Simulation summary

1. AlTaO4 (space group I41md), (110) surface, 6.9 Å film: DFT-PBE mean distance to the closest neighbouring atom 1.884 Å, extent of the slab's atomic coordinates along the surface normal 6.553 Å, smallest interatomic separation 1.859 Å
2. PdAuSn<sub>8</sub>(010) (space group #21), slab thickness = 17.4 Å: DFT-PBEsol mean distance to the closest neighbouring atom 2.770 Å, extent of the slab's atomic coordinates along the surface normal 14.28 Å, smallest interatomic separation 2.723 Å